Calculated properties

Q: What does HSE06 + spin-orbit coupling give for In0.75Ga0.25As/InAs0.0625P0.9375 (substrate: InP(001))?
A: The conduction band offset Ec(InAs0.0625P0.9375) − Ec(In0.75Ga0.25As) is 0.400 eV, the valence band offset Ev(In0.75Ga0.25As) − Ev(InAs0.0625P0.9375) is 0.461 eV, the calculated Eg(In0.75Ga0.25As) is 0.448 eV and the calculated Eg(InAs0.0625P0.9375) is 1.309 eV.

Task: estimate the HSE06 + spin-orbit coupling result for Al0.125Ga0.875As/ZnS0.5625Te0.4375 (substrate: GaAs(110)) (remark: this method failed a lab check: barrier for electrons).
Answer: conduction band offset Ec(ZnS0.5625Te0.4375) − Ec(Al0.125Ga0.875As) 0.269 eV